{"formula": "wurtzite beryllium monosulfide", "sg": "P6_3mc", "case": "(0001) plane strained biaxially by +1%", "xc": "r²SCAN", "remark": "without LO-TO splitting", "maximum zone-center phonon frequency (no LO-TO splitting) [cm⁻¹]": 599}
{"formula": "silver tetrachloroaurate", "sg": "C2/c", "case": "ε_biax = +2% in the (001) plane, all other strains zero", "xc": "rVV10", "remark": "without LO-TO splitting", "maximum zone-center phonon frequency (no LO-TO splitting) [cm⁻¹]": 318}
{"formula": "AlGa3O8Ti", "sg": "Cm", "case": "pressurized to 5 GPa", "xc": "r²SCAN", "remark": "without LO-TO splitting", "maximum zone-center phonon frequency (no LO-TO splitting) [cm⁻¹]": 840}
{"formula": "FeC4O4", "sg": "Ibam", "case": "on the lattice of RuC4O4", "xc": "r²SCAN+rVV10", "remark": "without LO-TO splitting", "maximum zone-center phonon frequency (no LO-TO splitting) [cm⁻¹]": 2170}
{"formula": "SrThBr6", "sg": "R-3", "case": "+2% biaxial strain in the (0001) plane, other dimensions held", "xc": "r²SCAN", "remark": "without LO-TO splitting", "maximum zone-center phonon frequency (no LO-TO splitting) [cm⁻¹]": 186}
{"formula": "CaRhNiSi2", "sg": "I-4m2", "case": "+1.2% uniaxial strain along [110]", "xc": "r²SCAN", "remark": "without LO-TO splitting", "maximum zone-center phonon frequency (no LO-TO splitting) [cm⁻¹]": 377}
{"formula": "CGe3Pb2", "sg": "Cm", "case": "pressurized to 4 GPa", "xc": "MACE-MPA-0 (machine-learned potential)", "remark": "without LO-TO splitting", "maximum zone-center phonon frequency (no LO-TO splitting) [cm⁻¹]": 558}
{"formula": "I2MoO2", "sg": "Cc", "case": "constrained to the MoO2Br2 lattice", "xc": "rVV10", "remark": "without LO-TO splitting", "maximum zone-center phonon frequency (no LO-TO splitting) [cm⁻¹]": 828}
{"formula": "Al2In3P2Sb3", "sg": "R3m", "case": "constrained to the In3Al2As2Sb3 lattice", "xc": "SevenNet-0+D3(BJ) (machine-learned potential)", "remark": "without LO-TO splitting", "maximum zone-center phonon frequency (no LO-TO splitting) [cm⁻¹]": 409}
{"formula": "tetragonal YC2", "sg": "I4/mmm", "xc": "HISS", "remark": "without LO-TO splitting", "maximum zone-center phonon frequency (no LO-TO splitting) [cm⁻¹]": 1779}
{"formula": "CdI2-type nickel(IV) oxide", "case": "[11-20]–[0001] shear strain: +1.5%", "xc": "MACE-MPA-0+D3(BJ) (machine-learned potential)", "remark": "doubtful: it relaxed to a cell whose proportions differ from the given one's by over 8%; without LO-TO splitting", "maximum zone-center phonon frequency (no LO-TO splitting) [cm⁻¹]": 611}
{"formula": "LaRu2GeAs", "sg": "I4mm", "xc": "PET-OMat-S (machine-learned potential)", "remark": "without LO-TO splitting", "maximum zone-center phonon frequency (no LO-TO splitting) [cm⁻¹]": 268}